Calculated properties

HISS predicts that a Si₂Ge-back-bonded Ge dangling bond near the interface of SiO2 with strain-free Si0.75Ge0.25(001) (0.9 Å into the Si0.75Ge0.25 from interface 1, total charge +1, reaction: Ge-H + H on an anion → bare Ge + H2) (remark: one path at one site in one model; the reactants have a lower arrangement; the same calculation in HSE06 missed its lab check) has a reactant-state energy relative to the separated neutral dangling bond, H2 gas molecule and hole at the top of the Si0.75Ge0.25 valence band of 0.09 eV. HSE06 predicts that Si dangling bond back-bonded to one Ge, one O and one Si near the interface of HfO2/SiO2 on Si0.75Ge0.25(001) pseudomorphically strained to Si (0.6 Å into the Si0.75Ge0.25 from interface 1, the upper (001) face of Si0.75Ge0.25 against SiO2, total charge +1, reaction: Si-H + H on an anion → bare Si + H2) (remark: one path at one site in one model; the reactants have a lower arrangement; this method missed its lab check) has a reactant-state energy relative to the separated neutral dangling bond, H2 gas molecule and hole at the top of the Si0.75Ge0.25 valence band of -0.18 eV.